Computed values

| Formula | Case | Functional | Remark | Elastic momentum-transfer cross section Q_m at 100 eV [Å²] | Elastic momentum-transfer cross section Q_m at 300 eV [Å²] | Elastic momentum-transfer cross section Q_m at 1000 eV [Å²] | Elastic momentum-transfer cross section Q_m at 3000 eV [Å²] |
|---|---|---|---|---|---|---|---|
| neutral He atom interacting with a neutral Mg atom in vacuum | energy: CM frame, scattering: classical, potential: repulsive part, state: lowest found | scalar-relativistic ωB97M-V | not checked against measurements | 1.08 | 0.407 | 0.122 | 0.0347 |
| neutral Cl atom interacting with a neutral Rb atom in vacuum | energy: CM frame, scattering: classical, potential: repulsive part, state: lowest found | scalar-relativistic PBE0 | not checked against measurements | 4.23 | 2.45 | 1.16 | 0.553 |